Crystal & Symmetry & Case & Functional & Enthalpy of deformation (1.4% strain in shear) [meV/atom] & Enthalpy of deformation (3.5% strain in shear) [meV/atom] & Enthalpy of deformation (7% strain in shear) [meV/atom] & Enthalpy of deformation (10.5% strain in shear) [meV/atom] & Enthalpy of deformation (14% strain in shear) [meV/atom] & Enthalpy of deformation (17.5% strain in shear) [meV/atom] \\
\hline
Mo & Im$\bar{3}$m & relaxed (112)[$\bar{1}$$\bar{1}$1] shear, constant hydrostatic P = 4 GPa, stress and strain measured from the pressurized state & r²SCAN & 1.3 & 8.4 & 33.5 & 73.5 & 125.4 & 183.9 \\